Calculated properties

| formula | system | theory | remark | result |
|---|---|---|---|---|
| the gas-phase reaction NH3 + SiCl(OSiH3)3 → HCl + Si(NH2)(OSiH3)3 | second reactant: a molecular model of a chloride; surface modeled: silica | PW6B95-D3(BJ)//ωB97X-D3(BJ) | not checked against measurements; the saddle lies below the separated products | 298 K activation enthalpy for the singlet channel measured from the separated-reactant asymptote 29.6 kJ mol⁻¹ |
| Si-doped antipolar orthorhombic Pbca HfO2 with 6.25% of the cation sites occupied by Si | clamped to the polar phase's (111) plane at +2% biaxial strain, in its own lowest orientation, one quasi-random Hf30Si2O64 cell | r2SCAN+rVV10 | - | mean net Bader charge of Si 3.27 e; mean net Bader charge of Hf 2.73 e; mean net Bader charge of O -1.38 e |